Compound  Space group  Case  Theory  Formation energy [eV]
HfSi2N4  Pm  neutral N vacancy (site 8 of 8), 28-atom cell, from the pure elements  PET-OMat-S (machine-learned potential)  4.43
orthorhombic Si2N2O (disilicon dinitride oxide)  Cmc21  neutral V_Si center, 30-atom cell, from the pure elements  PBEsol  13.23